tetragonal Bi$_{2}$NiSr [P4/nmm, No. 129] / r2SCAN+rVV10 / Sr 4d projected DOS at the Fermi level (states/eV per Sr atom) 0.48 / Ni 3d projected DOS at the Fermi level (states/eV per Ni atom) 0.83 / Bi 6s projected DOS at the Fermi level (states/eV per Bi atom) 0.022 / Bi 6p projected DOS at the Fermi level (states/eV per Bi atom) 0.53
Eu2H2BrCl [P4mm] / HSE06 / calculated min. direct gap 2.47 eV